First-principles data

Calculations on Ta₂SiC (P6₃/mmc, no. 194) with r²SCAN+rVV10 yield a work of adhesion to Al(001) by r2SCAN+rVV10 of 1.88 J/m², an energy of the interface with Al(001) by r2SCAN+rVV10 of 1.72 J/m² and a wetting ratio with Al(001) by r2SCAN+rVV10 of 0.77.